Simulation summary

Crystal, Symmetry, Case, Theory, Remark, Result
Ta4N5, I4/m, Na migration by the interstitial mechanism, r2SCAN, -, net Bader charge of the Na atom in the transition state 0.82 e; μ(Na) at the transition state 0 Bohr magnetons; V_rel (saddle point) 16.8 Å³; shortest Na–N separation in the transition-state geometry 2.08 angstrom
TiC, Fm-3m, "Na migration by the vacancy mechanism, on Ti's site, paired with a vacancy of Ti", r2SCAN, -, net Bader charge of the Na atom in the transition state 0.77 e; μ(Na) at the transition state 0 Bohr magnetons; V_rel (saddle point) 14.7 Å³; shortest Na–C separation in the transition-state geometry 2.20 angstrom; shortest Na–Ti separation in the transition-state geometry 2.49 angstrom
Na_i in amorphous W₅₀Si₂₀N₃₀, -, "relaxed from the largest voids, mean over sites", r2SCAN, a learned potential made the glass, "q_Bader(Na) at the energy minimum 0.80 e; V_B(Na), relaxed site 7.0 Å³; local moment on the Na atom at its resting site 0 Bohr magnetons; shortest Na–X distance (X = any atom), relaxed geometry 2.29 angstrom"
alpha-quartz SiO₂, P3₂21, "complex formed by a Mg substitutional on Si and the Na interstitial, charge -1, atom: Na with 7 O at 2.14 to 2.74 Å and 1 Mg at 2.63 Å, part of the defect", r2SCAN, -, ground-state Bader charge of Na 0.86 e